First-principles data

Q: What does DFT-PBE give for tetragonal Ni<sub>2</sub>MnCo<sub>2</sub>Fe<sub>5</sub> (No. 123) (remark: doubtful: it includes the strain energy of another functional's geometry)?
A: The E<sub>f</sub> is 0.0 eV atom⁻¹.

Q: What does SCAN give for orthorhombic SnAg<sub>2</sub>Au (No. 25) (remark: doubtful: it includes the strain energy of another functional's geometry)?
A: The E<sub>f</sub> is 0.1 eV atom⁻¹.

Q: What does PET-OMat-S (machine-learned potential) give for orthorhombic VNbN<sub>2</sub> (No. 44)?
A: The E<sub>f</sub> is -1.1 eV atom⁻¹.

Q: What does DFT-PBEsol give for TaNbN2 (P-6m2)?
A: The E<sub>f</sub> is -1.3 eV atom⁻¹.

Q: What does DFT-PBEsol give for LaCu3S3 (R-3)?
A: The E<sub>f</sub> is -0.9 eV atom⁻¹.

Q: What does RPBE give for InB3N4 (P3m1) (remark: doubtful: it includes the strain energy of another functional's geometry)?
A: The E<sub>f</sub> is -0.2 eV atom⁻¹.

Task: estimate the LAK result for trigonal TiSiC<sub>2</sub> (No. 156) (remark: doubtful: it includes the strain energy of another functional's geometry).
Answer: E<sub>f</sub> -0.2 eV atom⁻¹

Task: estimate the PET-OMat-S (machine-learned potential) result for tetragonal Ag<sub>2</sub>YP<sub>2</sub> (No. 139).
Answer: E<sub>f</sub> -0.4 eV atom⁻¹

Task: estimate the rev-vdW-DF2 result for trigonal W<sub>4</sub>S<sub>3</sub>Se<sub>4</sub>Te (No. 156).
Answer: E<sub>f</sub> -0.6 eV atom⁻¹

Task: estimate the PBE+D3(BJ) result for hexagonal NbSTe (No. 187) (P-6m2 site ordering, fraction of unlike pairs = 5%).
Answer: E<sub>f</sub> -0.8 eV atom⁻¹

Task: estimate the SevenNet-0 (machine-learned potential) result for rhombohedral NbCrC<sub>2</sub> (No. 166).
Answer: E<sub>f</sub> -0.2 eV atom⁻¹

Q: What does PBE+D3 give for cubic copper dichloride (No. 225) (remark: doubtful: it includes the strain energy of another functional's geometry)?
A: The E<sub>f</sub> is -0.1 eV atom⁻¹.
In the lab, CuCl2 (C2/m) shows a formation enthalpy of -218 kJ/mol, or -0.753 eV/atom (298 K).